AgLaOSe (P4/nmm, #129) was studied in r²SCAN, where its lowest zone-center optical phonon frequency (negative if imaginary) equals 41.58 cm^-1.
Within GGA-PBEsol, ScTi3P2 (I4mm) is found to have a lowest zone-center optical phonon frequency (negative if imaginary) of 183.2 cm^-1.
Ni5GaAs (P4/mmm) was studied in GGA-PBEsol, where its lowest zone-center optical phonon frequency (negative if imaginary) equals 143.7 cm^-1.
ordered Mg0.75Zn0.25Se0.25Te0.75 (P3m1, #156) was studied in PET-OMat-S (machine-learned potential), where its lowest zone-center optical phonon frequency (negative if imaginary) equals 28.13 cm^-1.
WMn4 (I4/m) was studied in MACE-MPA-0 (machine-learned potential) (remark: doubtful: it relaxed to a cell whose proportions differ from the given one's by over 8%), where its lowest zone-center optical phonon frequency (negative if imaginary) equals 83.86 cm^-1.
Within SevenNet-0 (machine-learned potential), Al6Cu2CoRu (P3m1, #156) is found to have a lowest zone-center optical phonon frequency (negative if imaginary) of 68.03 cm^-1.
C18H10Cl2N2O4 (P21/c, #14) (at 4 GPa) was studied in rVV10, where its lowest zone-center optical phonon frequency (negative if imaginary) equals 51.59 cm^-1.
Within r²SCAN, Sn3SeTe2 (P-3m1, #164) (on the lattice of Pb3SeTe2) is found to have a lowest zone-center optical phonon frequency (negative if imaginary) of -76.65 cm^-1.
Sn2InAuCu (P3m1, #156) was studied in HISS, where its lowest zone-center optical phonon frequency (negative if imaginary) equals 53.75 cm^-1.
Within PET-OMat-S (machine-learned potential), Nb3VSi2Sn2 (P-6m2, #187) is found to have a lowest zone-center optical phonon frequency (negative if imaginary) of 52.54 cm^-1.
Mn5Ga6 (Immm) was studied in MACE-MPA-0 (machine-learned potential), where its lowest zone-center optical phonon frequency (negative if imaginary) equals 73.15 cm^-1.
Within bond-order (force field), CdZnTe2 (R3m) (-3% biaxial strain in the (0001) plane, other dimensions held) is found to have a lowest zone-center optical phonon frequency (negative if imaginary) of 61.20 cm^-1.
Within PET-MAD-S 1.6 (machine-learned potential), Cd4BeMgS6 (Cm, #8) is found to have a lowest zone-center optical phonon frequency (negative if imaginary) of 49.34 cm^-1.
Within MACE-MPA-0 (machine-learned potential), ordered HgS0.8Te0.2 (I-4, #82) is found to have a lowest zone-center optical phonon frequency (negative if imaginary) of 20.97 cm^-1.
Within GGA-PBEsol, ordered InP0.5Sb0.5 (P3m1, #156) is found to have a lowest zone-center optical phonon frequency (negative if imaginary) of 19.47 cm^-1.
Within PET-OMat-S (machine-learned potential), Pd7Si (Fm-3m, #225) is found to have a lowest zone-center optical phonon frequency (negative if imaginary) of -81.20 cm^-1.